With r2SCAN+U, we obtain for Ni$_3$(AsO$_4$)$_2$ (nickel orthoarsenate) (space group P-1) a gravimetric heat capacity at constant volume (298 K) of 0.522 J g⁻¹ K⁻¹.
With r²SCAN, we obtain for Pb2TeO5 (space group C2/c) a gravimetric heat capacity at constant volume (298 K) of 0.260 J g⁻¹ K⁻¹.
With r²SCAN, we obtain for chalcopyrite-type silver iron sulfide a gravimetric heat capacity at constant volume (298 K) of 0.400 J g⁻¹ K⁻¹.
Calculations on delafossite copper indium oxide (space group R-3m) with r²SCAN yield a gravimetric heat capacity at constant volume (298 K) of 0.380 J g⁻¹ K⁻¹.
With r2SCAN+U, we obtain for V$_5$Cs$_2$O$_{13}$ (space group I4mm) a gravimetric heat capacity at constant volume (298 K) of 0.508 J g⁻¹ K⁻¹.
Calculations on Zn$_2$Na$_2$Si$_2$O$_7$ (space group Ama2) with r²SCAN yield a gravimetric heat capacity at constant volume (298 K) of 0.672 J g⁻¹ K⁻¹.
With r2SCAN+rVV10, we obtain for C$_3$F$_4$ (space group Pbcn) a gravimetric heat capacity at constant volume (298 K) of 0.943 J g⁻¹ K⁻¹.
Calculations on ErSeI (space group Pmmn) with r2SCAN+rVV10 yield a gravimetric heat capacity at constant volume (298 K) of 0.195 J g⁻¹ K⁻¹.
With r2SCAN+U, we obtain for Ca2Cr3O8 (space group P-1) a gravimetric heat capacity at constant volume (298 K) of 0.659 J g⁻¹ K⁻¹.
Calculations on ScFeSr$_2$O$_5$ (space group Cmc2$_1$) with r2SCAN+U yield a gravimetric heat capacity at constant volume (298 K) of 0.514 J g⁻¹ K⁻¹.
With r2SCAN+rVV10, we obtain for Rb3I2Cl (space group P-3m1) a gravimetric heat capacity at constant volume (298 K) of 0.271 J g⁻¹ K⁻¹.
With r2SCAN+rVV10, we obtain for NbF5 (space group Pmc21) a gravimetric heat capacity at constant volume (298 K) of 0.639 J g⁻¹ K⁻¹.
With r2SCAN+rVV10, we obtain for CsCl-type thallous iodide a gravimetric heat capacity at constant volume (298 K) of 0.150 J g⁻¹ K⁻¹.
Calculations on ZnCd$_4$Te$_5$ (space group R3m) with r2SCAN+rVV10 yield a gravimetric heat capacity at constant volume (298 K) of 0.211 J g⁻¹ K⁻¹.
With r2SCAN+rVV10, we obtain for Ca$_3$P$_2$ (calcium phosphide) (space group Ia-3) a gravimetric heat capacity at constant volume (298 K) of 0.631 J g⁻¹ K⁻¹.
With r²SCAN, we obtain for Ta$_4$Li$_2$O$_{11}$ (space group R-3c) a gravimetric heat capacity at constant volume (298 K) of 0.349 J g⁻¹ K⁻¹.
With r²SCAN, we obtain for AgTaO$_3$ (silver tantalate) (space group R-3) a gravimetric heat capacity at constant volume (298 K) of 0.293 J g⁻¹ K⁻¹.
Calculations on V$_2$ScO$_6$ (space group Cm) with r2SCAN+U yield a gravimetric heat capacity at constant volume (298 K) of 0.675 J g⁻¹ K⁻¹.
Calculations on SnSrB$_2$S$_6$ (space group R-3) with r²SCAN yield a gravimetric heat capacity at constant volume (298 K) of 0.484 J g⁻¹ K⁻¹.
With r²SCAN, we obtain for Na2CaV4O12 (space group P4/nbm) a gravimetric heat capacity at constant volume (298 K) of 0.729 J g⁻¹ K⁻¹.
Calculations on Ba$_4$NaB$_3$N$_6$ (space group Im-3m) with r²SCAN yield a gravimetric heat capacity at constant volume (298 K) of 0.385 J g⁻¹ K⁻¹.
With r2SCAN+U, we obtain for VTi$_2$O$_5$ (space group C2/c) a gravimetric heat capacity at constant volume (298 K) of 0.659 J g⁻¹ K⁻¹.
Calculations on MgZn2F6 (space group P-31m) with r²SCAN yield a gravimetric heat capacity at constant volume (298 K) of 0.708 J g⁻¹ K⁻¹.
With r2SCAN+rVV10, we obtain for MgRb$_6$S$_4$ (space group P6$_3$mc) a gravimetric heat capacity at constant volume (298 K) of 0.395 J g⁻¹ K⁻¹.
With r2SCAN+U, we obtain for orthorhombic sodium manganese dioxide a gravimetric heat capacity at constant volume (298 K) of 0.717 J g⁻¹ K⁻¹.
Calculations on K$_3$Lu(PO$_4$)$_2$ (potassium lutetium double phosphate) (space group P2$_1$/m) with r²SCAN yield a gravimetric heat capacity at constant volume (298 K) of 0.524 J g⁻¹ K⁻¹.
Calculations on C4H7ON (space group P-1) with r2SCAN+rVV10 yield a gravimetric heat capacity at constant volume (298 K) of 1.20 J g⁻¹ K⁻¹.
With r²SCAN, we obtain for SrRh$_2$P$_4$O$_{14}$ (space group P-1) a gravimetric heat capacity at constant volume (298 K) of 0.520 J g⁻¹ K⁻¹.
With r²SCAN, we obtain for α-cupric nitrate a gravimetric heat capacity at constant volume (298 K) of 0.734 J g⁻¹ K⁻¹.
Calculations on Co7O2(AsO6)(AsO4) (space group Imma) with r2SCAN+U yield a gravimetric heat capacity at constant volume (298 K) of 0.530 J g⁻¹ K⁻¹.
Calculations on Mg$_4$Se$_3$S (space group Pm-3m) with r²SCAN yield a gravimetric heat capacity at constant volume (298 K) of 0.509 J g⁻¹ K⁻¹.
Calculations on Zn$_2$MgO$_3$ (space group Imm2) with r²SCAN yield a gravimetric heat capacity at constant volume (298 K) of 0.569 J g⁻¹ K⁻¹.